Simulation summary

With MACE-MPA-0 (machine-learned potential), we obtain for Ta2S5 (I4/mmm) a formation energy of -0.51 eV per atom.
Calculations on Ti4MnBi2 (I4/mcm) with GGA-PBE yield a formation energy of -0.27 eV per atom.